Calculated properties

BH3 adsorbed on α-cristobalite SiO2(101) with 2.4 OSiMe3 and 2.4 OH per nm², coverage 0.61 per nm², intact / r2SCAN+rVV10 (remark: distant slab atoms move, so it may depend on the cell's size; one of several forms of this termination; at best metastable, as a reacted form is lower in r2SCAN+rVV10) / E$_{def}$(surface): 0.22 eV / adsorbate strain energy (distortion/interaction analysis): 0.47 eV / interaction energy between the distorted adsorbate and distorted surface: -1.51 eV / E$_c$^nl contribution to E$_{ads}$: -0.18 eV / zero-point energy change upon adsorption (ΔZPE): 0.15 eV / highest harmonic wavenumber of the adsorbate: 2593 cm⁻¹
hydroxylated m-ZrO$_2$(-111) with 4.5 bridging OH/nm², reaction [C2H5O]* + HfCl4 → Cl* + [C2H5O]HfCl3* at a full inhibitor layer of ethanol (bound by EtOH + OH* → C2H5O* + H2O; 4.5 per nm²), 1.33 nm² cell, gas at 10 Pa / transition-state theory on rev-vdW-DF2//r2SCAN+rVV10 (remark: not checked against measurements; from a constrained structure, not a true saddle; in the adsorbed product the ligand only bridges to the surface; other bonds change too; the separated products may be too high; with estimated vibrations) / log10 of the site-normalised net rate (s⁻¹) at 150 °C, parallel reactions not considered: 1.1 / log10 of the site-normalised net rate (s⁻¹) at 250 °C, parallel reactions not considered: 0.8 / log10 of the site-normalised net rate (s⁻¹) at 350 °C, parallel reactions not considered: 0.7
chlorinated monoclinic HfO2(-111), with 9.2 Cl per nm², reaction Hf(SCH3)* + 3 Cl* → Hf vacancy + HfCl3(SCH3)(g) at a top Hf atom (originally bonded to 4 O and 3 Cl), 1.31 nm² cell / ωB97M-V//r2SCAN+rVV10 (remark: not checked against measurements; includes the strain of a crowded layer; may include a rearrangement of the surface) / energy to desorb the etch product: 2.25 eV
H-loss channel forming AsO$_2$⁻ in DEA to gaseous AsO$_2$H / r2SCAN-D4//ωB97X-D3(BJ) (remark: not checked against measurements) / thermochemical reaction threshold ΔE(0 K): -1.00 eV